Calculated properties

r2SCAN+rVV10 predicts that the 180° domain wall on (10-10) in wurtzite Al0.583Y0.417N (the zigzag inversion boundary IDB*, one random arrangement of 216 sites) (remark: not checked against measurements; the walls aren't all flat) has a wall energy of 98 mJ/m² and a mean barrier for the wall to move one step, held flat of 251 mJ/m².
PBEsol gives the O interstitial (O(i)) in β-Si3N4 [P63/m] (in the lowest form on its migration path) (remark: not checked against measurements) a lowest principal value of the elastic dipole (positive if it expands the crystal) (charge 0) of -1.2 eV, a middle principal value of the elastic dipole (positive if it expands the crystal) (charge 0) of 5.6 eV and a highest principal value of the elastic dipole (positive if it expands the crystal) (charge 0) of 7.3 eV.
r2SCAN predicts that migration of the H interstitial in IrO2 [P42/mnm] (at the highest saddle for diffusion along [001], H next to 2 O) has a Bader charge of H of 0.61 e and a Bader volume of H of 1.2 Å³.
PBEsol ΔSCF on HSE06 geometries predicts that an O atom (bonded to 3 Zn at 1.95 to 2.13 Å and 1 In at 2.18 Å; 5.5 Å into the amorphous InGaZn4O7 from the interface) in a stack of amorphous HfO2 on amorphous InGaZn4O7 (remark: atoms' shifts narrowly missed their lab check; one small model of the interface) has a core-level O 1s binding-energy shift (relative to the mean line inside the amorphous InGaZn4O7) of 0.05 eV, an initial-state part of the O 1s shift (relative to the mean line inside the amorphous InGaZn4O7) of 0.09 eV and a final-state (screening) part of the O 1s shift (relative to the mean line inside the amorphous InGaZn4O7) of -0.04 eV.
optB88-vdW//r2SCAN+rVV10 gives the reaction SiMe3(NMe2) → SiC5H15N(H)* (in which the surface's O-H bond parts, with what it took from the surface in brackets; SiMe3(NMe2) = (dimethylamino)trimethylsilane) on disordered RuO2 adlayer on Ru(0001) with surface OH coverage of 3.8 per nm² (model of native RuOx on Ru) (1.57 nm² cell) (remark: not checked against measurements; its electronic state is in doubt; one patch of a glass that a learned potential made) a reaction energy (from the separated reactants to the adsorbed products) of -1.60 eV.
r2SCAN on r2SCAN+rVV10 geometries gives an I atom (bonded to Ti, and to Al of the surface; one of 2 alike) of intact adsorbed TiI4 on bare NiAl(110) (coverage 1.08 per nm²) (remark: at best metastable, as a reacted form is lower) a Bader charge of I (ground state) of -0.56 e, a Bader charge of I (with the core hole, counting its charge) of -0.04 e and an adsorbate's gain of Bader electrons with the core hole (which overstates the charge transfer) of 0.69.
HSE06 predicts that LuGa3 [Pm-3m] (r2SCAN structure) has a ballistic conductance per area (across the (001) plane) of 0.822 ×10¹⁵ S/m², a ballistic conductance per area (across the (110) plane) of 0.823 ×10¹⁵ S/m² and a ballistic conductance per area (across the (111) plane) of 0.808 ×10¹⁵ S/m².
r2SCAN gives a complex of a F-for-O substitution and a Hf vacancy defect (F(O)–Vac(Hf)) in ferroelectric orthorhombic HfO2 (in its lowest form at each charge) (remark: not checked against measurements) a relaxation volume (charge -1, Fermi level at the valence band top) of 4.5 Å³, a relaxation volume (charge -1, Fermi level at the conduction band bottom) of 2.7 Å³, a slope of the formation energy with tensile biaxial strain in the (001) plane (charge -1, Fermi level at the valence band top) of 13 meV/% and a slope of the formation energy with tensile strain under uniaxial stress along [100] (charge -1, Fermi level at the valence band top) of 69 meV/%.
PBEsol on r2SCAN geometries gives the (111) coherent twin boundary in Au [Fm-3m] (remark: not checked against measurements) a fault energy of 15.4 mJ/m².
LAK + defect scattering theory gives off-center N_Pd in PdAl [P213] (remark: not checked against measurements; a host atom left its site as it relaxed) a residual resistivity in the dilute limit of 58.1 μΩ cm per at.%.
optB88-vdW//r2SCAN+rVV10 predicts that the reaction [C4H11O3Si]* + Ru(tmm)(CO)3 → [C4H11O3Si]Ru(tmm)(CO)2* + CO (Ru(tmm)(CO)3 = tricarbonyl(trimethylenemethane)ruthenium) at a full inhibitor layer of butyltrihydroxysilane (bound by Si(nBu)(OH)3 → SiC4H11O3* + ½ H2; 5.6 per nm²), less one molecule per cell, on bare TiN(100) (1.78 nm² cell) (remark: not checked against measurements; from a constrained structure, not a true saddle) has a transition-state energy (relative to the separated reactants) of 3.40 eV and an activation barrier (from the adsorbed state) of 4.25 eV.
PBEsol + a wind-force scattering model gives the jump of one matrix zirconium atom into an adjacent vacant zirconium site in ZrAl [Cmcm] (4.27 Å jump with fractional vector 0, 0, 1) (remark: the same calculation in r2SCAN missed its lab check; may depend on the cell's size; its sign is often wrong in transition metals) an electron-wind coefficient K, the wind's effective charge times the resistivity (negative if pushed along the electron flow) (current along the jump) of -327 μΩ cm.
r2SCAN+rVV10//rev-vdW-DF2 gives the reaction Ni(iPr-dad)2(g) + 2/3 Si3H8(g) → NiSi2(s) + 4 CH3C(CH2)NH2(g) + 2 C2H4(g) + 2/3 H2(g) (iPr-dad: 1,4-diisopropyl-1,4-diazabutadiene) (remark: this method missed its lab check, putting depositions too far uphill) an electronic reaction energy of 0.37 eV, a reaction free energy with each gas at 1 bar (200 °C) of -3.67 eV, a reaction free energy with each gas at 1 bar (300 °C) of -4.51 eV and a reaction free energy with each gas at 1 bar (400 °C) of -5.33 eV.
r2SCAN+rVV10 gives trimethyl(pyrrolidino)silane adsorbed on Si(100)-(2×1), with one OH and one H on each dimer, and every OH on the same side of the row (coverage 0.85 per nm², intact) a net Bader charge on the adsorbate of 0.09 e and a vacuum level shift on adsorption of -0.56 eV.
DD-r2SCAN gives an As-for-Al substitution (As(Al)) in wurtzite AlN (in its lowest form at each charge) (remark: not checked against measurements) a lowest principal value of the elastic dipole (positive if it expands the crystal) (charge +2, Fermi level at the valence band top) of -6.5 eV, a middle principal value of the elastic dipole (positive if it expands the crystal) (charge +2, Fermi level at the valence band top) of -6.5 eV and a highest principal value of the elastic dipole (positive if it expands the crystal) (charge +2, Fermi level at the valence band top) of 12.9 eV.
LAK gives RbIn4 [I4/mmm] (r2SCAN structure) a mean Fermi velocity of 9.65 ×10⁵ m/s.
HSE06 predicts that Li on Zn's site next to interstitial H in InGaZnO4 [P2/m] (with its cations ordered, in its lowest form at each charge) (remark: not checked against measurements) has a lowest principal value of the elastic dipole (positive if it expands the crystal) (charge 0) of -3.8 eV, a middle principal value of the elastic dipole (positive if it expands the crystal) (charge 0) of -0.5 eV and a highest principal value of the elastic dipole (positive if it expands the crystal) (charge 0) of 3.3 eV.
rev-vdW-DF2 predicts that Ir(C2H4)* → Ir* + C2H4* on Ir(111) with 3.9 preadsorbed I atoms per nm² (1.03 nm² cell) (remark: this method puts whole depositions too far uphill) has a reaction energy (each species adsorbed separately) of 0.51 eV.
transition-state theory on HSE06-D3(BJ)//r2SCAN+rVV10 predicts that the ligand transfer O* + SOCl2 → O-SOCl* + Cl*, which hands Cl to a top Ti atom (originally bonded to 5 O) on clean TiO2(110) (rutile) (1.15 nm² cell) (remark: not checked against measurements; sensitive to the slab's thickness) has a log10 of the rate constant of crossing the barrier in s⁻¹ (from the adsorbed state, 150 °C) of 8.3, a log10 of the rate constant of crossing the barrier in s⁻¹ (from the adsorbed state, 250 °C) of 9.0 and a log10 of the rate constant of crossing the barrier in s⁻¹ (from the adsorbed state, 350 °C) of 9.5.
HISS predicts that an O vacancy near the Al2O3/4H-SiC(0001) interface (5.3 Å into the amorphous Al2O3 from interface 2, the C face, (000-1), of 4H-SiC against Al2O3, at a site bonded to 3 Al) (remark: one site in one model; shallow levels aren't counted; a lower structure may be missing) has a stable charge with the Fermi level at the VBM of 4H-SiC of 2 e and a stable charge with the Fermi level at the CBM of 4H-SiC of 0.00 e.
r2SCAN-D4/SMD//B3LYP-D4 gives B-O bond cleavage in [BF3-OH]⁻ by HF in aqueous solution (3 further explicit waters, etchant at 1 mol/L, direct path with no adduct) (remark: this method missed its lab check) a Gibbs energy barrier at 25 °C (largest rise from the reactants or any minimum reached first) of 104.1 kJ/mol and a log10 of the Eyring rate per bond in s⁻¹ (25 °C, 1 mol/L of etchant) of -5.4.
rev-vdW-DF2 gives AlCl3 adsorbed on bare Ta(110) (coverage 0.81 per nm², reacted: split into Al (on Ta) and 3 × Cl (on Ta), 3 Al-Cl bonds opened) (remark: the same calculation in r2SCAN+rVV10 missed its lab check; counts from the monomer, though the vapour can be largely dimers) a reactive adsorption energy from the gas (negative if exothermic) of -4.40 eV.
HSE06 on r2SCAN geometries predicts that a Ga atom (bonded to 4 O; 3.48 Å from the defect) at an O vacancy (charge 0; the missing O was bonded to 1 In, 1 Ga and 2 Zn; nearest metals In at 1.5 Å, Zn at 2.2 Å, Zn at 2.3 Å, Ga at 2.7 Å and Zn at 3.5 Å) in amorphous oxide with a metal composition of In:Ga:Zn = 1:1:2 (remark: such values missed their lab check; a learned potential made the glass) has a quadrupole coupling C_Q of ⁷¹Ga of 25.3 MHz.
ωB97M-V/SMD//B3LYP-D4 gives the cleavage of the Si–C bond in Si(CH2SiH3)2(OH)-CH2SiH3 (model cluster for SiC or SiCO) by aqueous OH⁻ (3 further explicit waters, etchant at 1 mol/L, associative path) (remark: this method missed its lab check) an electronic energy of the reactant complex relative to the separated reactants of -71.8 kJ/mol, an electronic energy of the first transition state relative to the separated reactants (Si-O forms) of -9.9 kJ/mol, an electronic energy of the intermediate relative to the separated reactants (adduct) of -27.5 kJ/mol, an electronic energy of the second transition state relative to the separated reactants (Si-C breaks and H transfer) of 47.0 kJ/mol and an electronic energy of the product complex relative to the separated reactants of -149.4 kJ/mol.